Q: What does r2SCAN give for CaLaCoCuGe2N2 (Pmm2)?
A: The volume per atom is 15.7 Å3/atom.

Task: estimate the r2SCAN result for ordered Hf0.5Ti0.5O2 (I41/amd).
Answer: volume per atom 12.1 Å3/atom